| Crystal | Case | Method | Remark | Result |
|---|---|---|---|---|
| bare Cu(111) | one impact of a neutral 50 eV Ar atom, incident at 30° from the normal, on a line that passes 0.53 Å from Cu at the top and 1.92 Å from Cu at the top, slab at 0 K, depths below the host's highest atom, negative above it | r2SCAN molecular dynamics | one trajectory, not a mean | potential energy gained by the system at time 25.3 fs 28.42 eV; potential energy gained by the system at time 30.3 fs 9.88 eV; potential energy gained by the system at time 52.9 fs 16.59 eV; potential energy gained by the system at time 74.1 fs 18.02 eV; potential energy gained by the system at time 84.5 fs 18.72 eV; potential energy gained by the system at time 105.2 fs 21.60 eV |
| non-crystalline Si3N4 with NH2 and NH, rearranged, then with added HF at an areal density of 6.9 nm⁻² | recoil ejection of SiF2 from the surface, recoil: 14.59 eV to whole SiF2, direction: outward normal, Si-N bonds to surface: 2, depth of group's Si below highest atom: 3.41 Å, cell: 1.16 nm², temperature: 0 K, one trajectory | r2SCAN molecular dynamics | a learned potential made the glass | potential energy gained by the system at time 158.86 fs 10.01 eV; potential energy gained by the system at time 209.94 fs 10.10 eV |